Calculated properties

Within rev-vdW-DF2, the reaction Ti(N(CH3)2)2(NH2)* + H* → Ti(N(CH3)2)(NH2)* + HN(CH3)2* on N/Ti-terminated TiN(100) (remark: the saddle is only one stage's, and another may be higher; DFT didn't follow the whole path) is found to have a Ti-N distance in the transition state (breaking bond) of 2.20 Å, a N-H distance in the transition state (forming bond) of 1.33 Å, a magnitude of the transition state's imaginary frequency (rigid slab) of 1299 cm-1, a net Bader charge on the adsorbate in the transition state of 0.38 e and a zero-point correction to the forward barrier of 0.05 eV.